Computed values

w-aluminium nitride, H_{i}–Ca_{Al} complex, charge 0, Cs symmetry, local vibrational mode: the highest of 3, mainly a stretch of N-H / r2SCAN / share of the mode's kinetic energy (on the defect's H): 0.94 / share of the mode's kinetic energy (on an N 1.02 Å from the defect's H): 0.06 / angle of the motion from the c axis (for the defect's H): 71 degrees
wurtzite gallium mononitride [P6_3mc, #186], Li_{Ga}–B_{Ga} complex, charge -1, C1 symmetry, local vibrational mode: the highest of 9 / r2SCAN (remark: may lie within the host's longitudinal optical band) / share of the mode's kinetic energy (on the defect's B): 0.47 / share of the mode's kinetic energy (on an N 1.60 Å from the defect's B): 0.13 / share of the mode's kinetic energy (on an N 1.66 Å from the defect's B): 0.08 / share of the mode's kinetic energy (on an N 1.67 Å from the defect's B): 0.08 / share of the mode's kinetic energy (on an N 1.65 Å from the defect's B): 0.07 / angle of the motion from the c axis (for the defect's B): 67 degrees
cubic Sc2O3 [Ia-3], N on O's site next to a vacancy of Sc, charge +4, C1 symmetry, local vibrational mode: the 3rd highest of 5 found about its light atoms, mostly of atoms other than the defect's N / r2SCAN / share of the mode's kinetic energy (on an O 1.28 Å from the defect's N): 0.40 / share of the mode's kinetic energy (on an O 1.25 Å from the defect's N): 0.30 / share of the mode's kinetic energy (on an O 1.23 Å from the defect's N): 0.25 / share of the mode's kinetic energy (on the defect's N): 0.05
4H-SiC [P63mc], As on Si's site next to interstitial C, 4H polytype, charge 0, Cs symmetry, local vibrational mode: the highest of 2, mainly a stretch of C-C / r2SCAN / share of the mode's kinetic energy (on the defect's C): 0.56 / share of the mode's kinetic energy (on a C 1.40 Å from the defect's C): 0.42 / angle of the motion from the c axis (for the defect's C): 53 degrees
rutile GeO2 [P42/mnm], Al on Ge's site next to N on O's site, charge +4, C1 symmetry, local vibrational mode: the 2nd highest of 4 found about its light atoms, an asymmetric O-N-O stretch / r2SCAN (remark: the defect has a further local mode, which wasn't calculated; further local modes may be missing) / share of the mode's kinetic energy (on the defect's N): 0.64 / share of the mode's kinetic energy (on an O 1.27 Å from the defect's N): 0.22 / share of the mode's kinetic energy (on an O 1.26 Å from the defect's N): 0.09 / angle of the motion from the c axis (for the defect's N): 46 degrees
hexagonal lanthanum(III) oxide [P-3m1, #164], V_{O}–Si_{La} complex, charge +1, at a 4-fold site of O, C1 but nearly Cs symmetry, local vibrational mode: the 2nd highest of 3 / r2SCAN / share of the mode's kinetic energy (on an O 1.71 Å from the defect's Si, the higher in share of 2 such): 0.29 / share of the mode's kinetic energy (on an O 1.73 Å from the defect's Si): 0.25 / share of the mode's kinetic energy (on an O 1.71 Å from the defect's Si, the lower in share of 2 such): 0.24 / share of the mode's kinetic energy (on the defect's Si): 0.19
alpha-germanium, C_{Ge}–Al_{Ge} complex, at the measured lattice, charge -1, C3v symmetry, local vibrational mode: the 4th highest of 4 / r2SCAN / share of the mode's kinetic energy (on the defect's Al): 0.56 / share of the mode's kinetic energy (on the defect's C): 0.08 / share of the mode's kinetic energy (on a Ge 2.51 Å from the defect's Al, the highest in share of 3 such): 0.06 / share of the mode's kinetic energy (on a Ge 2.51 Å from the defect's Al, the 2nd highest in share of 3 such): 0.06 / share of the mode's kinetic energy (on a Ge 2.51 Å from the defect's Al, the 3rd highest in share of 3 such): 0.06 / share of the mode's kinetic energy (on a Ge 2.09 Å from the defect's C, the highest in share of 3 such): 0.03
zinc-blende ZnS, V_{Zn}–Al_{Zn} complex, charge -1, Cs symmetry, local vibrational mode: the 5th highest of 5 found about its light atoms, mostly of atoms other than the defect's Al, in a phonon gap / r2SCAN (remark: the defect has a further local mode, which wasn't calculated) / share of the mode's kinetic energy (on an S 2.29 Å from the defect's Al, the higher in share of 2 such): 0.37 / share of the mode's kinetic energy (on an S 2.29 Å from the defect's Al, the lower in share of 2 such): 0.34 / share of the mode's kinetic energy (on an S 2.30 Å from the defect's Al): 0.06
hafnium zirconate [Pc, #7], O_{i}–W_{Hf} complex, polar orthorhombic phase, Hf and Zr in alternate (001) planes, charge 0, at a 3-fold site of O, C1 symmetry, local vibrational mode: the highest of 2, mainly a stretch of W-O / r2SCAN / share of the mode's kinetic energy (on the defect's O): 0.35 / share of the mode's kinetic energy (on an O 2.44 Å from the defect's O): 0.18 / share of the mode's kinetic energy (on an O 2.28 Å from the defect's O): 0.17 / share of the mode's kinetic energy (on a nearby O): 0.06 / share of the mode's kinetic energy (on an O 2.72 Å from the defect's O): 0.05 / share of the mode's kinetic energy (on an O 2.54 Å from the defect's O): 0.02
ZrSiO4 [I41/amd], P on Si's site, charge +1, D2d symmetry, local vibrational mode: the only one / r2SCAN (remark: may lie within the host's longitudinal optical band) / share of the mode's kinetic energy (on the defect's P): 0.30 / share of the mode's kinetic energy (on an O 1.54 Å from the defect's P, the highest in share of 4 such): 0.11 / share of the mode's kinetic energy (on an O 1.54 Å from the defect's P, the 2nd highest in share of 4 such): 0.11 / share of the mode's kinetic energy (on an O 1.54 Å from the defect's P, the 3rd highest in share of 4 such): 0.11 / share of the mode's kinetic energy (on an O 1.54 Å from the defect's P, the 4th highest in share of 4 such): 0.11 / angle of the motion from the c axis (for the defect's P): 0 degrees
ZB gallium monoarsenide, Si_{Ga}–As_{Ga} complex, charge +1, Cs symmetry, local vibrational mode: the 2nd highest of 3 / r2SCAN (remark: the cell may be too small) / share of the mode's kinetic energy (on the defect's Si): 0.81 / share of the mode's kinetic energy (on an As 2.37 Å from the defect's Si): 0.11 / share of the mode's kinetic energy (on an As 2.40 Å from the defect's Si, the higher in share of 2 such): 0.03 / share of the mode's kinetic energy (on an As 2.40 Å from the defect's Si, the lower in share of 2 such): 0.03 / angle of the motion from a ⟨100⟩ direction (for the defect's Si): 26 degrees
bixbyite In2O3 [Ia-3], Ti on In's site next to interstitial O, charge -1, C1 symmetry, local vibrational mode: the 3rd highest of 4 / r2SCAN / share of the mode's kinetic energy (on an O 2.38 Å from the defect's O): 0.61 / share of the mode's kinetic energy (on the defect's O): 0.12 / share of the mode's kinetic energy (on an O 2.48 Å from the defect's O): 0.11